First-principles data

AgSrSi (space group I-4m2), Pd_Ag, sublattice concentration 1/10 by r2SCAN meta-GGA -> N(E) within ~0.4 eV of EF 0.520 states/eV per atom
Sn3Mg6Sr2 (space group P31m), neutral Sn_Sr, supercell size: 33 atoms by r2SCAN+rVV10 -> N(E) within ~0.4 eV of EF 0.312 states/eV per atom
Al2Zn9Sc3 (space group C2/m) by DFT (PBEsol) -> N(E) within ~0.4 eV of EF 0.457 states/eV per atom
RhLa6Te2 (space group P-62m), Br_Te, doped with 25% bromine by DFT-LDA -> N(E) within ~0.4 eV of EF 1.057 states/eV per atom
La2In (space group Pnma) by r2SCAN+SOC -> N(E) within ~0.4 eV of EF 1.069 states/eV per atom
Sn4S5Te3 (space group Pm), neutral V_Sn (site 2 of 4), supercell size: 24 atoms by r2SCAN meta-GGA -> N(E) within ~0.4 eV of EF 0.158 states/eV per atom
NbSi2 (space group P3112) by DFT (PBEsol) -> N(E) within ~0.4 eV of EF 0.327 states/eV per atom
ZnPd6La2 (space group P-3m1), neutral B_i, supercell size: 27 atoms by HSE06 hybrid DFT -> N(E) within ~0.4 eV of EF 0.256 states/eV per atom
Rh4CaP3 (space group P4/mmm) by rev-vdW-DF2 -> N(E) within ~0.4 eV of EF 0.383 states/eV per atom
AgPt4Te8 (space group I-4m2), Se_Te (4-fold site), sublattice concentration 1/16 by HSE06 hybrid DFT -> N(E) within ~0.4 eV of EF 0.314 states/eV per atom
Sc4IrAl3 (space group Pmmm), neutral Sc-on-Ir antisite, 32-atom cell by HISS -> N(E) within ~0.4 eV of EF 0.336 states/eV per atom
ZnPbTi4N2 (space group P-6m2) by DFT-LDA -> N(E) within ~0.4 eV of EF 0.596 states/eV per atom